orthorhombic Ru1 Te3 Y4 in Cmmm
functional: r²SCAN+rVV10
intraband plasma frequency: 2.84 eV
root-mean-square Fermi velocity: 3.77 ×10⁵ m/s
ρλ: 24.7 ×10⁻¹⁶ Ω m²
smallest intraband plasma frequency: 2.15 eV
largest principal value of ω_p: 3.35 eV
product of resistivity and electron mean free path along the most favourable axis: 19.1 ×10⁻¹⁶ Ω m²

rhombohedral Ba1 Pt3 in R-3m
functional: r²SCAN
intraband plasma frequency: 5.53 eV
root-mean-square Fermi velocity: 7.88 ×10⁵ m/s
ρλ: 13.1 ×10⁻¹⁶ Ω m²
smallest intraband plasma frequency: 1.53 eV
largest principal value of ω_p: 6.68 eV
product of resistivity and electron mean free path along the most favourable axis: 8.98 ×10⁻¹⁶ Ω m²